Calculated properties

atomic N adsorbed on Si-terminated C54-TiSi2(111)
functional: rev-vdW-DF2
remark: this method missed its lab check
E_f (vs. NH3(g), H2(g)): -0.39 eV

monoclinic ZrO2 (P21/c), nitrogen in an interstitial position, charge 0, spin 1/2, about C1 symmetry, nucleus: O with 3 Zr at 2.05 to 2.17 Å, 2.52 Å from the atom with the most spin
functional: r²SCAN on HSE06 geometries
remark: this charge is never the stable one; in a test radical the isotropic part was over 25% off the all-electron value
¹⁷O isotropic hyperfine coupling constant: -16.4 MHz
¹⁷O axial hyperfine parameter b with A∥ = a + 2b: -8.96 MHz

the reaction Ru(C2H5)Cp(CO)2* → RuCp(CO)2* + C2H5* on Ru(0001) precovered with 1.3 (Cp) per nm², 1.59 nm² cell
functional: harmonic transition-state theory on r²SCAN+rVV10//rev-vdW-DF2
remark: the same calculation in rev-vdW-DF2 missed its lab check on clean surfaces' barriers; may be too fast, as any rise to the separated fragments isn't counted
log₁₀ of the forward rate constant k_f (s⁻¹) at 200 °C: 9.2
log₁₀ of the forward rate constant k_f (s⁻¹) at 300 °C: 9.8
log₁₀ of the forward rate constant k_f (s⁻¹) at 400 °C: 10.2
log10 of the reactive sticking coefficient at 300 °C, neglecting site blocking by the layer: 0.0

unimolecular decomposition of CoCl2(C2H4)(g) to CoCl(C2H4)(g) and Cl(g)
functional: PBE0-D3(BJ)//ωB97X-D3(BJ)
remark: not checked against measurements
energy required to break the bond at T = 0 K: 2.99 eV

amorphous SiO2 with one OH group to six Si (modelled as Si36O75H6), one He atom, at one cell's bottleneck, in a ring of 7 Si and 7 O atoms, centred 1.98 Å from the nearest atom of the undisturbed glass, closest contact He to H 2.07 Å, at the transition state
functional: r²SCAN+rVV10
remark: the glass is a bond-switching model
highest harmonic vibrational wavenumber of the guest in the rigid glass: 460 cm-1
guest harm. vib. freq. (2nd highest, glass fixed): 330 cm-1

wurtzite GaN (P63mc), Si on N's site, charge 0, spin 1/2, about C1 symmetry, nucleus: Si with 4 Ga at 2.22 to 2.31 Å, part of the defect and with the most spin
functional: PBEsol on HSE06 geometries
remark: the isotropic part lacks core polarization
isotropic HFCC of ²⁹Si: -26.9 MHz
²⁹Si anisotropic HFCC A_aniso (A∥ = A_iso + 2A_aniso): -54.1 MHz

peroxy linkage formed by self-trapped holes (charge state +2) in an amorphous oxide of In and Ga in the atomic ratio 1:1
functional: HISS
remark: a learned potential made the glass; not checked against measurements, and a related check on crystals missed
site-to-site standard deviation of the +2/0 thermodynamic transition level (sites at the valence band edge): 0.29 eV
SD of ε(+2/0) − E_VBM over sites at the valence band top: 0.23 eV

single Zn atom on free-standing monolayer 1H-MoSe2 with a V_MoSe3 vacancy complex (one Mo and three neighbouring Se, cut from the upper face), where it lands from above, in a periodic sheet of 77 atoms
functional: r²SCAN+rVV10
HOMO energy relative to the vacuum level on the atom's side: -5.43 eV
ε_LUMO relative to E_vac on the atom's side: -4.78 eV

Cl_O defect in amorphous InGaZnO4, charge +1, as a chloride ion, with Cl bonded to Ga at 2.28 Å, Ga at 2.55 Å, In at 2.66 Å
functional: r2SCAN
remark: a learned potential made the glass
ω_max of the defect (harmonic, host fixed): 301 cm-1
net atomic charge of that Cl from Bader analysis: -0.63 e

non-crystalline In-Zn oxide of metal composition In:Zn = 1:1, In atom (neighbours O at 2.12, 2.12, 2.12, 2.18, 2.28 and 2.62 Å; nearest metal Zn at 3.24 Å), defect-free, quenched sample 3
functional: HSE06 ΔSCF on r²SCAN geometries
remark: not checked against measurements; a learned potential made the glass
ΔBE(In 3d) relative to the In mean in the defect-free film: 0.40 eV

the second intermediate in the aqueous cleavage of the Si-N bond of Si(NH2)3-NH2 (a cluster model of silicon nitride) by NH2O⁻, 3 further explicit waters, etchant at 1 mol/L, associative path; at this point: adduct
functional: ωB97M-V/SMD//B3LYP-D4
Wiberg bond order (WBO) of the silicon–nitrogen bond to the leaving group: 0.39
intrinsic atomic orbital partial charge on the central silicon atom: 1.71 e
IAO charge on the leaving N: -0.78 e
Si-O Wiberg bond order (new bond): 0.54

amorphous SiO2 with 2.1 OSiMe3 and 2.1 OH per nm², O atom (in C2H4O2; bonded to H and C; donating an H bond to O) of reacted acetic acid (turned into C3H7O2 (with CH3 from the slab, on Si)), coverage 0.69 per nm²
functional: r²SCAN+rVV10
remark: one small patch, and a learned potential made the glass; the surface is metastable, as it has a lower form; other products may be lower
O-H bond distance: 0.97 Å
O-C bond distance: 1.41 Å
H-bond distance between its own H and the accepting O atom: 1.94 Å
height relative to the topmost heavy atom of the surface before adsorption: -0.4 Å

single oxygen vacancy co-decorated with H and F near the amorphous Al2O3/amorphous InGaZnO4 heterointerface, 1.5 Å into the amorphous InGaZnO4 from interface 1
functional: HISS
remark: one site in one model; the carrier is trapped on other atoms nearby; not checked against measurements
binding energy (positive if bound) relative to a free H atom and a free F atom (Fermi level at the CBM of amorphous InGaZnO4): 8.34 eV

neutral Pd atom interacting with a neutral Ba atom in vacuum, lowest electronic state found, head-on collision, by centre-of-mass energy
functional: scalar-relativistic ωB97M-V
remark: not checked against measurements
distance of closest approach at 1000 eV: 0.725 Å
distance of closest approach at 3000 eV: 0.524 Å

Mo(110) (clean surface), reaction MoO2Cl2 → MoO2Cl* + Cl* at a full inhibitor layer of butylphosphonic acid (bound by BuPO3H2 → PC4H10O3* + ½ H2; 5.9 per nm²), less one molecule per cell,, 1.54 nm² cell
functional: optB88-vdW//r²SCAN+rVV10
remark: not checked against measurements; the reference layer relaxed to a lower form; the top may be a constrained point on the way into the layer
E_TS − E(separated reactants): 0.66 eV

P21/c HfO2 with 6.25% of the cations replaced by Er, charge-balanced by O vacancies at 1.56% site concentration, clamped to the polar phase's (111) plane at -2% biaxial strain, in its own lowest orientation, one quasi-random Hf30Er2O63 cell
functional: r²SCAN+rVV10
remark: the monoclinic phase is strongly distorted
Bader charge of Er (average): 2.22 e
Bader charge of Hf (average): 2.72 e
Bader charge of O (average): -1.37 e